Computed values

compound	symmetry	case	functional	result
Sr5VSb4	P1	-	DFT (r2SCAN)	energy above the lowest-energy combination of other phases 45 meV atom⁻¹; cohesion energy 3.47 eV per atom; electronic density of states at the Fermi level N(EF) 0.17 per eV per atom
anti-K2NiF4-type Ba4As2O	-	-	r²SCAN+rVV10	mass density 5.23 g/cm³; energy above the lowest-energy combination of other phases -26 meV atom⁻¹; cohesion energy 4.36 eV per atom
W3SiN5	P-31m	-	DFT (r2SCAN)	mean atomic volume 10.8 Å³/atom
potassium sodium chromium hydride K2NaCr3H12	C2/c	-	DFT (r2SCAN)	K0 30 GPa
perovskite BaZrS3	-	-	DFT (r2SCAN)	mean atomic volume 25.1 Å³/atom
HgSc5Cr5F30	Amm2	-	r²SCAN+U	K0 88 GPa
SmRu2B2	Fddd	-	DFT (r2SCAN)	K0 188 GPa
SiB2O5	R32	-	r²SCAN+rVV10	K0 22 GPa
Co8Pd intermetallic	I4/mmm	compare: mixture	RPBE against the same mixture relaxed again	energy above the competing-phase mixture (RPBE) 37 meV atom⁻¹
RbN2	Cmcm	-	the learned potential PET-MAD, at its own relaxed structure and not DFT's	equilibrium volume predicted by a machine-learned interatomic potential 20.30 Å³/atom; ML-potential energy of formation for structures optimised with the same potential -0.172 eV per atom; machine-learned force field energy above the hull of competing phases at MLFF-optimised geometries 40 meV atom⁻¹
sodium vanadium cobalt hydride Na2VCoH6	Fm-3m	-	r²SCAN+rVV10	mass density 3.10 g/cm³; energy above the lowest-energy combination of other phases 107 meV atom⁻¹; cohesion energy 2.81 eV per atom; electronic density of states at the Fermi level N(EF) 0.15 per eV per atom
SrGa2Sn3	P42/mmc	-	DFT (r2SCAN)	E_f -0.23 eV per atom